Computed values

When Rb3Tl3Cl2Br4 [Cm] is calculated with r2SCAN+SOC (remark: doubtful: it includes the strain energy of another functional's geometry), the mixing energy relative to Tl₃ClBr₂ and Rb₃ClBr₂ in the P3̄m1 structure is -1.343 meV/atom.